Simulation summary

| Crystal | Space group | System | Method | Remark | Result |
|---|---|---|---|---|---|
| ZrO₂ (polar orthorhombic Pca2₁) doped with Be on 9.38% of the cation sublattice and charge-balanced by vacancies on 4.69% of O sites | - | stress-free, one quasi-random Zr29Be3O61 cell, uniform polarization reversal through the tetragonal structure | HSE06 on r2SCAN+rVV10 geometries | not checked against measurements; a more distorted form of the stress-free polar phase is lower; the tetragonal structure is distorted; the reversed state isn't stable | barrier for reaching the tetragonal structure 14.4 meV per formula unit |
| anti-aligned bilayer SnSe₂ under interlayer sliding (initial stacking AbC AcB, final stacking AbC BaC) | - | at +2% biaxial strain, sites lettered from the bottom, anions in capitals | HSE06-D3(BJ) on r2SCAN+rVV10 geometries | not checked against measurements | change in the electrostatic potential offset (upper vacuum plateau minus lower) -42.3 mV; half the magnitude of the change in 2D out-of-plane polarization on switching 0.187 pC/m |
| bixbyite In2O3 | Ia-3 | C on O's site | DFT-r2SCAN | this charge state isn't settled | Bader charge of the C atom in charge state -1 -1.28 e |
| SiO₂-on-silicon system with (111) substrate orientation | - | Si atom (bonded to 4 Si at 2.34 to 2.35 Å; 2.6 Å from the defect's centre; 1.3 Å into the Si from the interface) at interstitial H (charge -1; 3.0 Å into the Si from the interface) in a stack | DFT-HSE06 | one small model of the interface | ground-state Si partial charge from intrinsic atomic orbitals -0.10 e |
| Mo | #229 | P interstitial (Pᵢ), under 1 bar each of PH3 and H2, if no compound forms | DFT-r2SCAN | not checked against measurements | log₁₀ c_eq (dissolved P atoms per host atom, T = 100 °C) -51.1; log₁₀ c_eq (dissolved P atoms per host atom, T = 400 °C) -28.0; log₁₀ c_eq (dissolved P atoms per host atom, T = 800 °C) -17.1 |
| isolated neutral Pt–Pt diatomic system | - | lowest electronic state found, relative to the separate atoms | scalar-relativistic r2SCAN | not checked against measurements | interatomic potential at 0.45 Å 7965.0 eV; interatomic potential at 0.5 Å 5531.1 eV; interatomic potential at 0.6 Å 2843.8 eV; interatomic potential at 0.7 Å 1577.5 eV; interatomic potential at 0.8 Å 911.3 eV; interatomic potential at 0.9 Å 541.0 eV |
| aqueous [Ba(NH3)(OH)(H2O)6]⁺ | - | distorted square antiprismatic, singlet | ωB97M-V/SMD//B3LYP-D4 with no outer waters | - | Wiberg bond index (WBI) for Ba–N(ammonia) 0.06; WBI of the Ba–O(hydroxide) bond 0.04; Ba–O_w Wiberg bond index (min) 0.03; largest Ba–O(water) Wiberg bond index 0.04 |
| underdense amorphous InGaZnO₄ of density 5.53 g/cm³ | - | O atom (neighbours Ga at 1.81 Å (which has 4 O), Zn at 1.95 Å (5 O), In at 2.16 Å (5 O); 3.08 Å from the defect) at an O vacancy holding one H (charge +1; as H on metal; the missing O was bonded to 2 In, 1 Ga and 1 Zn; nearest metals Ga at 1.8 Å, In at 2.2 Å, In at 2.6 Å, Zn at 3.6 Å and Zn at 3.7 Å) | HSE06 ΔSCF on r2SCAN geometries | not checked against measurements; a learned potential made the glass; includes a lasting rearrangement of the glass; without the cell's charged background, about 0.2 eV higher per unit of positive charge | core-electron binding energy shift ΔCEBE of O 1s from the O mean in the defect-free film -0.67 eV |
| NiCp2 adsorbed on bare RuAl(110) | - | coverage 1.00 per nm², intact | r2SCAN+rVV10 | partly dissociated, with a bond stretched by over 18% | Bader charge on the adsorbate (net, positive for electron loss) -1.80 e; Φ(with adsorbate) − Φ(without adsorbate) -1.13 eV; absolute value of the Hirshfeld magnetic moment on the adsorbate 0.01 μB |
| P42/nmc Hf₀.₅Zr₀.₅O₂ containing 12.5 cation% La, 6.25 cation% Ce and compensating vacancies on 3.12% of O sites | - | stress-free, one quasi-random Hf13Zr13La4Ce2O62 cell | DFT-PBEsol | the same calculation in r2SCAN+rVV10 missed its lab check; the tetragonal cell is distorted, and is tetragonal only on average | average low-frequency dielectric constant at constant strain 33.7; lowest principal static dielectric constant at constant strain 26.4; middle eigenvalue of the static dielectric tensor at fixed strain 34.3; largest principal static ε_r at constant strain 40.5 |
| an isolated pair of neutral Cu and Nb atoms | - | lowest electronic state found | scalar-relativistic r2SCAN | - | energy gap between the two lowest electronic configurations found at 0.3 Å 0.79 eV; energy gap between the two lowest electronic configurations found at 0.35 Å 0.49 eV; energy gap between the two lowest electronic configurations found at 0.4 Å 0.03 eV; energy gap between the two lowest electronic configurations found at 0.45 Å 0.96 eV; energy gap between the two lowest electronic configurations found at 0.6 Å 0.73 eV; energy gap between the two lowest electronic configurations found at 1.1 Å 0.98 eV |
| alpha-quartz SiO₂ | #154 | complex formed by N substituting for O and P substituting for Si (N_O–P_Si), in its lowest form at each charge | DFT-r2SCAN | not checked against measurements | trap level E_t − E_v (1+/0) 0.87 eV; pressure coefficient of ε(+1/0) − E_V 21 meV/GPa; pressure coefficient of E_C − ε(+1/0) 72 meV/GPa |